Calculated properties

Task: estimate the GFN1-xTB (tight binding) result for Ti3NbCN3 in Pmm2, No. 25.
Answer: cell volume per atom 9 A^3/atom

Q: What does AM05 give for WZn in P2_1/m, No. 11?
A: The cell volume per atom is 14 A^3/atom.

Q: What does HSE12s give for Ta5Zr in Cmmm, No. 65?
A: The cell volume per atom is 19 A^3/atom.

Task: estimate the r2SCAN+SOC result for Pd3Au2Sn in P2/m, No. 10.
Answer: cell volume per atom 17 A^3/atom